First-principles data

Task: estimate the r²SCAN on HSE06 geometries result for an oxygen vacancy in rutile (titanium dioxide) (charge +1, spin 1/2, about Cs symmetry, nucleus: Ti with 6 O at 1.99 to 2.05 Å, with the most spin) (remark: the defect's images may have set the spin's place; its structure isn't quite that of the measured centre).
Answer: net spin on the atom (in its Voronoi cell) 0.500 electrons

Task: estimate the ωB97X-D3(BJ) result for the gas-phase proton-transfer reaction BCl₃ + HCOOH → BCl₂OCHO + HCl.
Answer: activation entropy at 298 K and 1 bar (from separated reactants, singlet path) -165.6 J/(mol K) and zero-point contribution to the activation enthalpy (from separated reactants, singlet path) -6.0 kJ/mol

Task: estimate the optB88-vdW//rev-vdW-DF2 result for the surface reaction HCHO_ads → HCO_ads + H_ads on Ir(111) with 3.9 × 10¹⁴ cm⁻² of preadsorbed CH (1.03 nm² cell) (remark: the same calculation in rev-vdW-DF2 missed its lab check on clean surfaces' barriers; the saddle is mainly another motion than the bond's breaking).
Answer: activation barrier from the adsorbed reactant 0.17 eV and reverse activation barrier from the separately adsorbed products 0.71 eV

Q: What does r2SCAN give for boron in an interstitial position in monoclinic hafnia (charge +3) (remark: such values missed their lab check, which had only other elements; the frozen core may make Hf's shifts 10 to 20% too large)?
A: The initial-state Hf 4f binding-energy shift from the perfect crystal (one atom 2.4 Å from the defect's centre, the lower in value of 2 sorts there) is 0.74 eV, the initial-state Hf 4f binding-energy shift from the perfect crystal (one atom 2.4 Å from the defect's centre, the higher in value of 2 sorts there) is 0.97 eV, the initial-state Hf 4f binding-energy shift from the perfect crystal (one atom 2.6 Å from the defect's centre) is 0.63 eV, the initial-state Hf 4f binding-energy shift from the perfect crystal (one atom 3.4 Å from the defect's centre) is 0.63 eV and the initial-state Hf 4f binding-energy shift from the perfect crystal (mean over 2 atoms 3.5 Å from the defect's centre) is 0.81 eV.